HfSe4Sn, two-dimensional crystal | optB88-vdW | work function Φ 6.1 eV
ZrSnSe4, sheet | r2SCAN+SOC | work function Φ 6.1 eV
Se2V, two-dimensional crystal, uniaxial strain of +3% parallel to the shortest primitive vector | PBEsol | work function Φ 5.1 eV
NbSTe, sheet | PBEsol (remark: doubtful) | work function Φ 5.0 eV
In2Te3, two-dimensional crystal, in-plane εxx = εyy = +1% | PBE+D2 | work function Φ 5.4 eV
Se2Ti, two-dimensional crystal | HSE06 (remark: doubtful: this k-mesh is coarse for a metal) | work function Φ 5.1 eV
ReSSe3W, two-dimensional crystal | WC (remark: doubtful) | work function Φ 4.4 eV
SnSTe, sheet | RPBE (remark: doubtful) | work function Φ 4.8 eV